{"formula": "intermetallic RuAl2", "sg": "I4/mmm", "case": "ε_[110] = +2%, uniaxial", "xc": "SCAN", "energy relative to the unstrained structure [meV per atom]": 5.256, "uniaxial normal stress (compression negative) [GPa]": 6.156}
{"formula": "intermetallic MnFe3", "sg": "P63/mmc", "xc": "DFT-PBEsol", "remark": "doubtful", "transverse sound velocity v_t of the polycrystalline aggregate [km/s]": 4.508, "Debye characteristic temperature from elastic data [K]": 687.1}
{"formula": "intermetallic ScZnGa", "sg": "P-62m", "xc": "DFT-r2SCAN", "formation enthalpy [eV per atom]": -0.49}
{"formula": "FeCo4Cu3", "sg": "Pmmm", "xc": "DFT-PBEsol", "theoretical E_gap [eV]": 0.00}
{"formula": "LiGeNO", "sg": "Pmmn", "xc": "DFT-r2SCAN", "formation enthalpy [eV per atom]": -1.18}
{"formula": "W2GePt3", "sg": "Cm", "xc": "DFT (LDA)", "DOS within ~0.2 eV of E_F [states/eV per atom]": 0.590}
{"formula": "LiSbS2", "sg": "Pnma", "case": "at 3 GPa", "xc": "DFT-r2SCAN", "median photon energy of the optical transitions [eV]": 4.551}
{"formula": "In2ZrCl6", "sg": "P-31m", "xc": "rev-vdW-DF2", "elastic stiffness c44 [GPa]": 1.84}
{"formula": "Pd3Al2Sn3", "sg": "R-3m", "xc": "DFT-r2SCAN", "formation enthalpy [eV per atom]": -0.18}
{"formula": "MnCr6Al5", "sg": "Cmmm", "xc": "DFT-PBEsol", "remark": "doubtful", "mean atomic volume [Å³/atom]": 13.1}
{"formula": "TaW2S4Se2", "sg": "P3m1", "case": "+0.75% biaxial strain in the (0001) plane", "xc": "rMGGAC", "theoretical E_gap [eV]": 0.00}
{"formula": "MgSiO3", "sg": "P21/c", "case": "under biaxial strain of +3% in the (100) plane, other dimensions fixed", "xc": "DFT-r2SCAN", "energy relative to the unstrained structure [meV per atom]": 10.65, "average in-plane stress (tensile positive) [GPa]": 4.705}
{"formula": "Cd2ZnS2Se", "sg": "P3m1", "case": "at 3 GPa", "xc": "DFT-PBEsol", "length of lattice vector a [Å]": 3.981, "lattice parameter c [Å]": 9.959, "crystallographic density D_x [g cm⁻³]": 5.263, "average nearest-neighbor distance [Å]": 2.424, "minimum distance from Zn to its nearest neighbors [Å]": 2.379, "distance from Zn to its farthest first-shell neighbor [Å]": 2.400}
{"formula": "intermetallic Ru9Al", "sg": "P-6m2", "case": "(11-20) plane strained biaxially by -1.5%", "xc": "DFT-r2SCAN", "length of lattice vector a [Å]": 2.701, "lattice parameter c [Å]": 20.82, "crystallographic density D_x [g cm⁻³]": 11.68, "average nearest-neighbor distance [Å]": 2.596, "minimum distance from Al to its nearest neighbors [Å]": 2.574, "distance from Al to its farthest first-shell neighbor [Å]": 2.753}
{"formula": "intermetallic Nb7Rh6", "sg": "R-3m", "xc": "DFT-PBEsol", "mean atomic volume [Å³/atom]": 15.8}
{"formula": "SbGa3Se6", "sg": "P21/m", "xc": "r2SCAN+D3(BJ)", "Ga-site bond distance averaged over the first neighbor shell [Å]": 2.638}
{"formula": "HfTiSi4C6", "sg": "Cm", "xc": "DFT-r2SCAN", "electron effective mass m* [m_e]": 0.36}
{"formula": "Y3FeIn", "sg": "Pm-3m", "xc": "DFT-r2SCAN", "formation enthalpy [eV per atom]": 0.02}
{"formula": "ZrW2TiC4", "sg": "C2/m", "xc": "PET-OMAD-S (machine-learned potential)", "mean atomic volume [Å³/atom]": 10.7}
{"formula": "tantalum niobium zirconium sulfide (TaNb2ZrS8)", "sg": "P-6m2", "xc": "DFT (LDA)", "theoretical E_gap [eV]": 0.00}
{"formula": "Ag2HgSiSe3Te", "sg": "Cm", "case": "-0.75% biaxial strain in the (010) plane", "xc": "DFT-HSE06", "length of lattice vector a [Å]": 8.437, "lattice constant b [Å]": 8.438, "lattice parameter c [Å]": 7.364, "crystallographic density D_x [g cm⁻³]": 6.187, "average nearest-neighbor distance [Å]": 2.455, "minimum distance from Se to its nearest neighbors [Å]": 2.282}
{"formula": "Pb3SnHgS5", "sg": "R3m", "xc": "DFT-HSE06", "mean atomic volume [Å³/atom]": 24.9}
{"formula": "LaMnSiN", "sg": "P4/nmm", "xc": "rVV10+SOC", "magnetic moment [Bohr magnetons per atom]": 0.30}
{"formula": "intermetallic TiAlMo12", "sg": "P2/m", "case": "at 3 GPa", "xc": "EAM (force field)", "mean atomic volume [Å³/atom]": 15.7}
{"formula": "SnClF3", "sg": "Cmcm", "case": "at 4 GPa", "xc": "r2SCAN+D3(BJ)", "remark": "without LO-TO splitting", "ω_max(Γ) [cm^-1]": 692}
{"formula": "intermetallic Ta2WCo5", "sg": "Pmmm", "case": "at 8 GPa", "xc": "DFT-r2SCAN", "distance from Co to its farthest first-shell neighbor [Å]": 2.699, "volume strain ε_V [%]": -2.775}
{"formula": "intermetallic Co4PtFe", "sg": "Pmm2", "xc": "EAM (force field)", "incompressibility [GPa]": 178}
{"formula": "Au2Al2SeTe3", "sg": "C2", "xc": "SevenNet-0 (machine-learned potential)", "remark": "without LO-TO splitting", "ω_max(Γ) [cm^-1]": 318}
{"formula": "beta-BeO", "case": "(100) plane strained biaxially by +2%", "experimental value": "unstrained BeO (P63mc): band gap = 10.4 eV", "xc": "DFT-PBEsol", "theoretical E_gap [eV]": 6.79}
{"formula": "C14H16Cl2N2O6", "sg": "P-1", "case": "(100) plane strained biaxially by +1.2%", "xc": "HSE06+D3(BJ)", "theoretical lowest direct bandgap [eV]": 2.475}
{"formula": "chromium arsenide (CrAs)", "sg": "I41md", "experimental value": "CrAs (zincblende, F-43m): saturation moment per atom = 1.5 μB (film, 300 K, epitaxial on GaAs(001), field in plane, SQUID magnetometry)", "xc": "PBEsol+SOC", "magnetic moment [Bohr magnetons per atom]": 1.40}
{"formula": "intermetallic ZnPd3", "sg": "P63/mmc", "xc": "DFT-PBEsol", "mean atomic volume [Å³/atom]": 14.3}